DFT results

PET-OMat-S (machine-learned potential) predicts that a free-standing 2D crystal of SnSSe (uniaxially strained in-plane by +0.75%, normal to a shortest lattice vector) has an energy relative to the unstrained cell of 0.405 meV/atom and a uniaxial stress, positive in tension of 0.417 N/m.
DFT (PBE) gives Pd3LaSe4 (Pm-3n, no. 223) (+0.75% (110) biaxial strain) a density of 7.064 g/cm³, a mean distance to the nearest neighbour of 2.592 Å, a shortest distance from Se to its first shell of neighbours of 2.521 Å, a longest distance from Se to its first shell of neighbours of 2.527 Å and a strain normal to the (110) plane of -0.867 %.
DFT (PBE) predicts that Mg2CdZnS4 (P4mm) has a calculated band gap of 0.63 eV.
DFT (PBE) gives PbCdPt2Ce2 (Cm, no. 8) (+4.5% (001) biaxial strain) (remark: doubtful: the average over energy may be far from the value at the Fermi level itself, and can even change the other way) a density of states within about 0.2 eV of the Fermi level of 2.302 states/eV per atom and a spin polarisation near the Fermi level of 69.42 %.
PET-OMat-S (machine-learned potential) gives Sb2Se8I (I422, no. 97) a lowest optical phonon at the zone centre (negative if imaginary) of -70.25 cm⁻¹.
DFT (PBE) gives NiCo2Si6 (P-3m1, no. 164) (shear strain of +1.8% between the [1-100] and [11-20] directions) a mean distance to the nearest neighbour of 2.302 Å, a shortest distance from Si to its first shell of neighbours of 2.285 Å and a longest distance from Si to its first shell of neighbours of 2.701 Å.
SevenNet-l3i5 (machine-learned potential) gives CrNb7N8 (P-3m1, no. 164) a lowest optical phonon at the zone centre (negative if imaginary) of -230.6 cm⁻¹.
PBE+D3(BJ) predicts that Sc2Sb2Te3 (R-3m, no. 166) has a volume of 28.0 Å³/atom.
PET-OMat-S (machine-learned potential) predicts that Ni3Fe (Pmmm, no. 47) has a formation energy of -0.05 eV/atom.
SevenNet-0 (machine-learned potential) predicts that AgLi2CuS2 (P-6m2) has a lowest optical phonon at the zone centre (negative if imaginary) of -93.06 cm⁻¹.
LAK predicts that AgMo3 (P2/m, no. 10) (remark: doubtful: it includes the strain energy of another functional's geometry) has a formation energy of 0.48 eV/atom.
MACE-MPA-0+D3(BJ) (machine-learned potential) predicts that ordered CaZr0.5Ti0.5O3 (Pmm2, no. 25) has a volume of 13.6 Å³/atom.